First-principles data

Calculations on vanadium (V, which isn't a vacancy) on Si's site in Si2N2O in Cmc21 (in its lowest form at each charge) with r2SCAN meta-GGA (remark: not checked against measurements) yield a (0/-1) level relative to the valence band maximum of 2.93 eV, a pressure coefficient of ε(0/-1) − EV of 37 meV/GPa and a pressure coefficient of the (0/-1) transition level relative to the conduction band, as depth below the CBM of 30 meV/GPa. With HSE06 hybrid DFT, we obtain for an Au substitutional on La in hexagonal lanthanum oxide in P-3m1 (remark: spin-orbit coupling matters here, and is left out; less sure for a partly filled d or f shell; r2SCAN misplaces the host's 4f levels; a charge may not be stable; the carriers may be the host's own; the host's gap may be too narrow) a (+4/+3) level relative to the valence band maximum of 0.14 eV and a (+4/+3) level's depth below the conduction band minimum of 5.09 eV. With r2SCAN+rVV10 with HSE06 band edges, we obtain for a Fe substitutional on Bi in rhombohedral bismuth telluride (remark: not converged with the cell's size; spin-orbit coupling matters here, and is left out; less sure for a partly filled d or f shell; this method missed its lab check) a (0/-1) level relative to the valence band maximum of 0.41 eV and a (0/-1) level's depth below the conduction band minimum of 0.43 eV. Calculations on a C substitutional on Mg in rutile magnesium fluoride in P42/mnm with HSE06 hybrid DFT (remark: the host's gap may be too narrow) yield a (+2/+1) level relative to the valence band maximum of 4.46 eV, a (+2/+1) level's depth below the conduction band minimum of 5.00 eV, a (+1/0) level relative to the valence band maximum of 4.91 eV, a (+1/0) level's depth below the conduction band minimum of 4.56 eV, a (0/-1) level relative to the valence band maximum of 5.82 eV and a (0/-1) level's depth below the conduction band minimum of 3.64 eV. Calculations on Co_i in Si-rich a-SiN:H with 13 at.% H (energetically preferred site of each cell, arithmetic mean over cells) with HSE06 on r2SCAN geometries (remark: not checked against measurements; the glass is a bond-switching model; this method may prefer other sites; charge or spin leaves the guest in some cells) yield a (+2/+1) level relative to the valence band maximum of 0.12 eV. Calculations on a defect pair of a Mg substitutional on Si and Si on the N site in beta-silicon nitride (lowest-energy configuration for each charge state) with DD-r2SCAN (remark: not checked against measurements) yield a (+1/0) level relative to the valence band maximum of 3.59 eV, a pressure coefficient of ε(+1/0) − EV of 27 meV/GPa and a pressure coefficient of the (+1/0) transition level relative to the conduction band, as depth below the CBM of -13 meV/GPa. Calculations on a substitutional Hf atom in cubic diamond (carbon) (lowest-energy configuration for each charge state) with HSE06 hybrid DFT yield a (0/-1) level relative to the valence band maximum of 5.02 eV, a pressure coefficient of ε(0/-1) − EV of 4 meV/GPa and a pressure coefficient of the (0/-1) transition level relative to the conduction band, as depth below the CBM of 1 meV/GPa. With HSE06 hybrid DFT, we obtain for a Sc substitutional on Si in low quartz (silica) (remark: less sure for a partly filled d or f shell; a charge may not be stable; the carriers may be the host's own; the host's gap may be too narrow; not checked against measurements) a (+1/0) level relative to the valence band maximum of 1.29 eV and a (+1/0) level's depth below the conduction band minimum of 6.53 eV.